Calculated properties

gas-phase reaction of Ta((CH₃)₃CN)(N(CH₃)₂)3 with NH₃ to form the addition product Ta((CH₃)₃CNH)(N(CH₃)₂)3(NH₂) by transition-state theory with Eckart tunneling on PBE0-D3(BJ)//ωB97X-D3(BJ) (remark: not checked against measurements; may be far slower at low pressure) => log10 k at 100 °C (high-pressure limit, k in cm³ molecule⁻¹ s⁻¹) -20.3, log10 k at 200 °C (high-pressure limit, k in cm³ molecule⁻¹ s⁻¹) -19.0, log10 k at 300 °C (high-pressure limit, k in cm³ molecule⁻¹ s⁻¹) -18.1, log10 k at 400 °C (high-pressure limit, k in cm³ molecule⁻¹ s⁻¹) -17.3
the gas-phase reaction MoH2Cp2 + C6H5OH → MoH(OC6H5)Cp2 + H2, second reactant: a molecular model of a phenolic hydroxyl; surface modeled: an oxidised carbon mask, or a resist by transition-state theory with Eckart tunneling on ωB97M-V//ωB97X-D3(BJ) (remark: not checked against measurements) => log10 k at 100 °C (high-pressure limit, k in cm³ molecule⁻¹ s⁻¹) -39.1, log10 k at 200 °C (high-pressure limit, k in cm³ molecule⁻¹ s⁻¹) -34.1, log10 k at 300 °C (high-pressure limit, k in cm³ molecule⁻¹ s⁻¹) -30.7, log10 k at 400 °C (high-pressure limit, k in cm³ molecule⁻¹ s⁻¹) -28.4
oxidative addition reaction W(CO)₅ + H₂O → WH(OH)(CO)₅ in the gas phase by transition-state theory with Eckart tunneling on PW6B95-D3(BJ)//ωB97X-D3(BJ) (remark: the same calculation in ωB97M-V missed its lab check on rates; may be far slower at low pressure) => log10 k at 100 °C (high-pressure limit, k in cm³ molecule⁻¹ s⁻¹) -25.1, log10 k at 200 °C (high-pressure limit, k in cm³ molecule⁻¹ s⁻¹) -22.5, log10 k at 300 °C (high-pressure limit, k in cm³ molecule⁻¹ s⁻¹) -20.8, log10 k at 400 °C (high-pressure limit, k in cm³ molecule⁻¹ s⁻¹) -19.5
gas-phase protolysis Rh(cod)Cp + N2H4 → Rh(NH2NH)(cod) + CpH, cod: 1,5-cyclooctadiene by transition-state theory with Eckart tunneling on r2SCAN-D4//ωB97X-D3(BJ) (remark: the same calculation in ωB97M-V missed its lab check on rates) => log10 k at 100 °C (high-pressure limit, k in cm³ molecule⁻¹ s⁻¹) -28.6, log10 k at 200 °C (high-pressure limit, k in cm³ molecule⁻¹ s⁻¹) -25.7, log10 k at 300 °C (high-pressure limit, k in cm³ molecule⁻¹ s⁻¹) -23.7, log10 k at 400 °C (high-pressure limit, k in cm³ molecule⁻¹ s⁻¹) -22.4
gas-phase reaction Si(CH3)3(N(CH3)2) + cyclo[OSiH2OSiH2] → Si(CH3)3(OSiH2OSiH2N(CH3)2), second reactant: a molecular model of a siloxane ring of two Si; surface modeled: silica by transition-state theory with Eckart tunneling on r2SCAN-D4//ωB97X-D3(BJ) (remark: not checked against measurements; overstated, as the saddle lies below the reactants) => log10 k at 100 °C (high-pressure limit, k in cm³ molecule⁻¹ s⁻¹) -18.1, log10 k at 200 °C (high-pressure limit, k in cm³ molecule⁻¹ s⁻¹) -17.7, log10 k at 300 °C (high-pressure limit, k in cm³ molecule⁻¹ s⁻¹) -17.4, log10 k at 400 °C (high-pressure limit, k in cm³ molecule⁻¹ s⁻¹) -17.2
gas-phase reaction CH3CH2SH + SiF(OSiH3)3 → HF + Si(OSiH3)3(SCH2CH3), second reactant: a molecular model of a fluoride; surface modeled: silica by transition-state theory with Eckart tunneling on r2SCAN-D4//ωB97X-D3(BJ) (remark: not checked against measurements) => log10 k at 100 °C (high-pressure limit, k in cm³ molecule⁻¹ s⁻¹) -36.9, log10 k at 200 °C (high-pressure limit, k in cm³ molecule⁻¹ s⁻¹) -32.6, log10 k at 300 °C (high-pressure limit, k in cm³ molecule⁻¹ s⁻¹) -29.7, log10 k at 400 °C (high-pressure limit, k in cm³ molecule⁻¹ s⁻¹) -27.6
gas-phase formation of SiHCl₂CH₂CH₃ and AlH(C₂H₅)₂ from SiH₂Cl₂ and Al(C₂H₅)₃ via ligand exchange by transition-state theory with Eckart tunneling on r2SCAN-D4//ωB97X-D3(BJ) (remark: not checked against measurements) => log10 k at 100 °C (high-pressure limit, k in cm³ molecule⁻¹ s⁻¹) -22.8, log10 k at 200 °C (high-pressure limit, k in cm³ molecule⁻¹ s⁻¹) -21.4, log10 k at 300 °C (high-pressure limit, k in cm³ molecule⁻¹ s⁻¹) -20.4, log10 k at 400 °C (high-pressure limit, k in cm³ molecule⁻¹ s⁻¹) -19.6
gas-phase conversion of TiI₄ to Ti(NH₂NH)I₃ via protonolysis by N₂H₄ with release of HI by transition-state theory with Eckart tunneling on r2SCAN-D4//ωB97X-D3(BJ) (remark: the same calculation in ωB97M-V missed its lab check on rates; overstated, as the saddle lies below the reactants) => log10 k at 100 °C (high-pressure limit, k in cm³ molecule⁻¹ s⁻¹) -10.6, log10 k at 200 °C (high-pressure limit, k in cm³ molecule⁻¹ s⁻¹) -11.4, log10 k at 300 °C (high-pressure limit, k in cm³ molecule⁻¹ s⁻¹) -11.9, log10 k at 400 °C (high-pressure limit, k in cm³ molecule⁻¹ s⁻¹) -12.2
the gas-phase reaction Al(CH3CH(CH3)O)(CH3)2 + SiH3NHSiH3 → Al(N(SiH3)2)(CH3)2 + CH3CH(CH3)OH, second reactant: a molecular model of an imide bridge; surface modeled: silicon nitride by transition-state theory with Eckart tunneling on PBE0-D3(BJ)//ωB97X-D3(BJ) (remark: not checked against measurements; overstated, as the saddle lies below the reactants) => log10 k at 100 °C (high-pressure limit, k in cm³ molecule⁻¹ s⁻¹) -13.9, log10 k at 200 °C (high-pressure limit, k in cm³ molecule⁻¹ s⁻¹) -13.1, log10 k at 300 °C (high-pressure limit, k in cm³ molecule⁻¹ s⁻¹) -13.4, log10 k at 400 °C (high-pressure limit, k in cm³ molecule⁻¹ s⁻¹) -13.7
gas-phase ligand exchange Pt(MeCp)(CH3)3 + SiH3N(CH3)2 → Pt(N(CH3)2)(MeCp)(CH3)2 + SiH3CH3 by transition-state theory with Eckart tunneling on PBE0-D3(BJ)//ωB97X-D3(BJ) (remark: not checked against measurements) => log10 k at 100 °C (high-pressure limit, k in cm³ molecule⁻¹ s⁻¹) -42.0, log10 k at 200 °C (high-pressure limit, k in cm³ molecule⁻¹ s⁻¹) -36.8, log10 k at 300 °C (high-pressure limit, k in cm³ molecule⁻¹ s⁻¹) -33.4, log10 k at 400 °C (high-pressure limit, k in cm³ molecule⁻¹ s⁻¹) -31.0
gas-phase reaction Si(CH3)3(OCH3) + HOSiH2OSiH2OH → Si(CH3)3(OSiH2OSiH2OH) + CH3OH, path: proton relay through the neighboring OH; second reactant: a molecular model of a pair of neighbouring silanols; surface modeled: silica by transition-state theory with Eckart tunneling on r2SCAN-D4//ωB97X-D3(BJ) (remark: not checked against measurements; the direct proton transfer may be lower) => log10 k at 100 °C (high-pressure limit, k in cm³ molecule⁻¹ s⁻¹) -32.8, log10 k at 200 °C (high-pressure limit, k in cm³ molecule⁻¹ s⁻¹) -29.7, log10 k at 300 °C (high-pressure limit, k in cm³ molecule⁻¹ s⁻¹) -27.6, log10 k at 400 °C (high-pressure limit, k in cm³ molecule⁻¹ s⁻¹) -26.1
gas-phase reaction Si(CH3)3(N(CH3)2) + Si(OH)(NH2)3 → Si(CH3)3(OSi(NH2)3) + HN(CH3)2, second reactant: a molecular model of a silanol on nitride; surface modeled: silicon nitride by transition-state theory with Eckart tunneling on PBE0-D3(BJ)//ωB97X-D3(BJ) (remark: not checked against measurements) => log10 k at 100 °C (high-pressure limit, k in cm³ molecule⁻¹ s⁻¹) -24.7, log10 k at 200 °C (high-pressure limit, k in cm³ molecule⁻¹ s⁻¹) -23.1, log10 k at 300 °C (high-pressure limit, k in cm³ molecule⁻¹ s⁻¹) -22.1, log10 k at 400 °C (high-pressure limit, k in cm³ molecule⁻¹ s⁻¹) -21.4
vapor-phase conversion of SiHCl₃ and CH₃ into SiCl₃ and CH₄ by an abstraction mechanism by transition-state theory with Eckart tunneling on PBE0-D3(BJ)//ωB97X-D3(BJ) => log10 k at 100 °C (high-pressure limit, k in cm³ molecule⁻¹ s⁻¹) -13.4, log10 k at 200 °C (high-pressure limit, k in cm³ molecule⁻¹ s⁻¹) -13.2, log10 k at 300 °C (high-pressure limit, k in cm³ molecule⁻¹ s⁻¹) -13.0, log10 k at 400 °C (high-pressure limit, k in cm³ molecule⁻¹ s⁻¹) -12.9
VOCl₃ + HCl → V(OH)Cl₄ (addition, gas phase) by transition-state theory with Eckart tunneling on PW6B95-D3(BJ)//ωB97X-D3(BJ) (remark: not checked against measurements; may be far slower at low pressure) => log10 k at 100 °C (high-pressure limit, k in cm³ molecule⁻¹ s⁻¹) -28.3, log10 k at 200 °C (high-pressure limit, k in cm³ molecule⁻¹ s⁻¹) -25.1, log10 k at 300 °C (high-pressure limit, k in cm³ molecule⁻¹ s⁻¹) -23.0, log10 k at 400 °C (high-pressure limit, k in cm³ molecule⁻¹ s⁻¹) -21.5
oxidative addition reaction NiCl₂ + NH₃ → NiH(NH₂)Cl₂ in the gas phase by transition-state theory with Eckart tunneling on r2SCAN-D4//ωB97X-D3(BJ) (ωB97X-V for some structures) (remark: the same calculation in ωB97M-V missed its lab check on rates; needs a change of spin, so may be far slower; may be far slower at low pressure; the pair may be trapped as a complex) => base-10 logarithm of the bimolecular rate constant in cm³ molecule⁻¹ s⁻¹ for the singlet path at 100 °C in the high-pressure limit -32.2, base-10 logarithm of the bimolecular rate constant in cm³ molecule⁻¹ s⁻¹ for the singlet path at 200 °C in the high-pressure limit -28.1, base-10 logarithm of the bimolecular rate constant in cm³ molecule⁻¹ s⁻¹ for the singlet path at 300 °C in the high-pressure limit -25.4, base-10 logarithm of the bimolecular rate constant in cm³ molecule⁻¹ s⁻¹ for the singlet path at 400 °C in the high-pressure limit -23.4
the gas-phase reaction MoH2Cp2 + Si(NH2)4 → MoH2(NHSi(NH2)3)Cp + CpH, second reactant: a molecular model of an amino group; surface modeled: silicon nitride by transition-state theory with Eckart tunneling on ωB97M-V//ωB97X-D3(BJ) (remark: not checked against measurements; another of the model's groups binds in the highest saddle, which may lie too low) => log10 k at 100 °C (high-pressure limit, k in cm³ molecule⁻¹ s⁻¹) -39.3, log10 k at 200 °C (high-pressure limit, k in cm³ molecule⁻¹ s⁻¹) -34.3, log10 k at 300 °C (high-pressure limit, k in cm³ molecule⁻¹ s⁻¹) -31.0, log10 k at 400 °C (high-pressure limit, k in cm³ molecule⁻¹ s⁻¹) -28.7
silyl-transfer reaction TaCl₅ + SiHCl₃ → Ta(SiCl₃)Cl₄ + HCl in the gas phase by transition-state theory with Eckart tunneling on r2SCAN-D4//ωB97X-D3(BJ) (remark: not checked against measurements) => log10 k at 100 °C (high-pressure limit, k in cm³ molecule⁻¹ s⁻¹) -35.2, log10 k at 200 °C (high-pressure limit, k in cm³ molecule⁻¹ s⁻¹) -30.9, log10 k at 300 °C (high-pressure limit, k in cm³ molecule⁻¹ s⁻¹) -28.1, log10 k at 400 °C (high-pressure limit, k in cm³ molecule⁻¹ s⁻¹) -26.1
insertion reaction GeCl₄ + SiCl₂ → GeCl₃SiCl₃ in the gas phase by transition-state theory with Eckart tunneling on r2SCAN-D4//ωB97X-D3(BJ) (remark: the same calculation in ωB97M-V missed its lab check on rates; may be far slower at low pressure) => log10 k at 100 °C (high-pressure limit, k in cm³ molecule⁻¹ s⁻¹) -16.8, log10 k at 200 °C (high-pressure limit, k in cm³ molecule⁻¹ s⁻¹) -16.3, log10 k at 300 °C (high-pressure limit, k in cm³ molecule⁻¹ s⁻¹) -16.0, log10 k at 400 °C (high-pressure limit, k in cm³ molecule⁻¹ s⁻¹) -15.8
gas-phase ligand exchange Mo(N(CH3)2)4 + SiH2Cl2 → Mo(N(CH3)2)3Cl + SiH2ClN(CH3)2 by transition-state theory with Eckart tunneling on ωB97M-V//ωB97X-D3(BJ) (remark: not checked against measurements) => log10 k at 100 °C (high-pressure limit, k in cm³ molecule⁻¹ s⁻¹) -19.0, log10 k at 200 °C (high-pressure limit, k in cm³ molecule⁻¹ s⁻¹) -18.3, log10 k at 300 °C (high-pressure limit, k in cm³ molecule⁻¹ s⁻¹) -17.7, log10 k at 400 °C (high-pressure limit, k in cm³ molecule⁻¹ s⁻¹) -17.3
silyl-transfer reaction TiF₄ + SiH₂Cl₂ → Ti(SiHCl₂)F₃ + HF in the gas phase by transition-state theory with Eckart tunneling on CCSD(T)//ωB97X-D3(BJ) (remark: not checked against measurements; its basis overbinds saddles with such heavy atoms, so the barrier is probably too low) => log10 k at 100 °C (high-pressure limit, k in cm³ molecule⁻¹ s⁻¹) -44.4, log10 k at 200 °C (high-pressure limit, k in cm³ molecule⁻¹ s⁻¹) -37.9, log10 k at 300 °C (high-pressure limit, k in cm³ molecule⁻¹ s⁻¹) -33.7, log10 k at 400 °C (high-pressure limit, k in cm³ molecule⁻¹ s⁻¹) -30.7
silyl-transfer reaction TaCl₅ + SiH₂Cl₂ → Ta(SiHCl₂)Cl₄ + HCl in the gas phase by transition-state theory with Eckart tunneling on r2SCAN-D4//ωB97X-D3(BJ) (remark: not checked against measurements) => log10 k at 100 °C (high-pressure limit, k in cm³ molecule⁻¹ s⁻¹) -34.4, log10 k at 200 °C (high-pressure limit, k in cm³ molecule⁻¹ s⁻¹) -30.1, log10 k at 300 °C (high-pressure limit, k in cm³ molecule⁻¹ s⁻¹) -27.4, log10 k at 400 °C (high-pressure limit, k in cm³ molecule⁻¹ s⁻¹) -25.4
gas-phase conversion of MoCl₅ to Mo(NH₂NH)Cl₄ via protonolysis by N₂H₄ with release of HCl by transition-state theory with Eckart tunneling on PBE0-D3(BJ)//ωB97X-D3(BJ) (remark: the same calculation in ωB97M-V missed its lab check on rates; overstated, as the saddle lies below the reactants) => log10 k at 100 °C (high-pressure limit, k in cm³ molecule⁻¹ s⁻¹) -10.7, log10 k at 200 °C (high-pressure limit, k in cm³ molecule⁻¹ s⁻¹) -11.6, log10 k at 300 °C (high-pressure limit, k in cm³ molecule⁻¹ s⁻¹) -12.1, log10 k at 400 °C (high-pressure limit, k in cm³ molecule⁻¹ s⁻¹) -12.5
RuO₄ + HCHO → RuO₂(HCOO)(OH) (addition, gas phase) by transition-state theory with Eckart tunneling on r2SCAN-D4//ωB97X-D3(BJ) (remark: not checked against measurements; spin-contaminated; part of the path wasn't followed, so the barrier may be higher; may be far slower at low pressure) => log10 k at 100 °C (high-pressure limit, k in cm³ molecule⁻¹ s⁻¹) -14.4, log10 k at 200 °C (high-pressure limit, k in cm³ molecule⁻¹ s⁻¹) -14.0, log10 k at 300 °C (high-pressure limit, k in cm³ molecule⁻¹ s⁻¹) -13.7, log10 k at 400 °C (high-pressure limit, k in cm³ molecule⁻¹ s⁻¹) -13.5
the gas-phase abstraction SiH(CH3)3 + OH → SiH(CH2)(CH3)2 + H2O by transition-state theory with Eckart tunneling on ωB97M-V//ωB97X-D3(BJ) => log10 k at 100 °C (high-pressure limit, k in cm³ molecule⁻¹ s⁻¹) -12.8, log10 k at 200 °C (high-pressure limit, k in cm³ molecule⁻¹ s⁻¹) -12.7, log10 k at 300 °C (high-pressure limit, k in cm³ molecule⁻¹ s⁻¹) -12.7, log10 k at 400 °C (high-pressure limit, k in cm³ molecule⁻¹ s⁻¹) -12.6